Calculated properties

rock-salt CdS (space group Fm-3m), Se substituting for Cd, 1 in 27 | r2SCAN | substitution energy: 2.77 eV
pyrochlore La2Ir2O7, F atom occupying an O lattice site (next to 4 La), substitution level 1/28 | r2SCAN | substitution energy: -0.29 eV
MgHfZn2 (space group Fm-3m), Li substituting for Mg, 1 in 8 | r2SCAN+SOC | substitution energy: -0.09 eV
fergusonite LaNbO4 (space group C2/c), Lu substituting for La, 1 in 4 | PET-OMat-S (machine-learned potential) | substitution energy: 0.25 eV
ScZr5Ru4 (space group P4/mmm, No. 123), Hf atom occupying a Zr lattice site (site 3 of 3), substitution level 1/20 | r2SCAN+SOC (remark: doubtful: it includes the strain energy of another functional's geometry) | substitution energy: -0.25 eV
Ba2Cu3VS6 (space group C2/c, No. 15), Cl atom occupying a S lattice site (4-fold site), substitution level 1/12 | PBEsol | substitution energy: 0.60 eV
InGaS3 (space group P6_1, No. 169), P atom occupying a S lattice site (site 2 of 3), substitution level 1/18 | r2SCAN | substitution energy: 2.20 eV
Y2ZnO4 (space group C2/m, No. 12), Bi atom occupying an Y lattice site (site 2 of 2), substitution level 1/8 | PBEsol | substitution energy: 6.40 eV
TiPdAu6 (space group C2/m, No. 12), Cd atom occupying a Pd lattice site, substitution level 1/4 | PET-MAD-S 1.6 (machine-learned potential) | substitution energy: -0.11 eV
cubic In2O3, Au atom occupying an In lattice site (site 1 of 2), substitution level 1/16 | r2SCAN+D3(BJ)-ATM | substitution energy: 5.66 eV
Fe3Al (space group Fm-3m), Ni substituting for Al, 1 in 8 | TM (remark: doubtful: it includes the strain energy of another functional's geometry) | substitution energy: 0.95 eV
double perovskite Sr2AlTaO6 (space group Fm-3m), Bi substituting for Al, 1 in 4 | r2SCAN (remark: doubtful: two programs disagree under PBEsol) | substitution energy: 8.86 eV